Calculated properties

Within MACE-MPA-0 (machine-learned potential), NbO in Pm-3m (+1% equibiaxial strain in (001)) is found to have a lowest optical-branch frequency at the BZ center (negative for an imaginary mode) of 50.20 1/cm.
Within DFT (PBE), CdPbH4 in P4/mmm is found to have a mean atomic volume of 12.6 Å³/atom.